Calculated properties

Formula, Space group, Method, Coefficient of direct absorption for 589 nm light [per μm]
monoclinic sodium mercury iridium oxide (Na2Hg2IrO6), C2/m, r2SCAN shifted to the HSE06 gap, 3.7
monoclinic magnesium plutonium iodide (MgPu2I6), C2/m, r2SCAN+rVV10 shifted to the HSE06 gap, 7.4
monoclinic WO2F, C2/c, r2SCAN+U shifted to the HSE06 gap, 35
monoclinic Ag2CrO2(PO4), C2/m, r2SCAN+U shifted to the HSE06 gap, 9.5